First-principles data

Crystal	Symmetry	System	Functional	Remark	Defect formation energy [eV]
Ga3Al2N2As3	Cm	neutral point defect As_i, 40-atom cell, from the pure elements	DFT (r2SCAN)	-	2.3
ScRu2Ge2	I4/mmm	neutral point defect Va_Ru, 25-atom cell, from the pure elements	BEEF-vdW	doubtful: it includes the strain energy of another functional's geometry	0.7
HfRh6Ga	P4/mmm	neutral O interstitial, 32-atom cell, from the pure elements	DFT-PBEsol	-	-0.9
ordered WReS0.5Se3.5	P1	neutral point defect W_Se (site 3 of 7), 24-atom cell, from the pure elements	r2SCAN+rVV10	-	4.9
Mg8AuAl2	Immm	neutral H interstitial, 44-atom cell, from the pure elements	DFT-PBEsol	-	-0.1
Mo5RuAgAl	Pmm2	neutral point defect Va_Ag, 32-atom cell, from the pure elements	hybrid DFT (HSE06)	doubtful: it includes the strain energy of another functional's geometry	1.4
Y3ZnGa2	P-3m1	neutral point defect Va_Y (next to 7 Ga and 1 Zn), 36-atom cell, from the pure elements	MACE-MPA-0 (machine-learned potential)	-	1.7
ZrNiGe2	P4/nmm	neutral point defect Zr_Ni, 32-atom cell, from the pure elements	DFT (LDA)	doubtful: it includes the strain energy of another functional's geometry	0.5
ordered PtS0.4Se0.6Te	P3m1	neutral point defect Va_Se (site 2 of 3), 60-atom cell, from the pure elements	rVV10	-	1.6
Mg3Y3AgCuZn	P-6	neutral Y vacancy, 27-atom cell, from the pure elements	DFT (LDA)	doubtful: it includes the strain energy of another functional's geometry	2.6
Ca2Cr3O8	C2/m	neutral O vacancy (site 2 of 3), 26-atom cell, from the pure elements	DFT (r2SCAN)	-	3.1
NbMo11Al4	I-42m	neutral point defect Nb_Mo (site 1 of 3), 32-atom cell, from the pure elements	r2SCAN+SOC	doubtful: it includes the strain energy of another functional's geometry	-0.1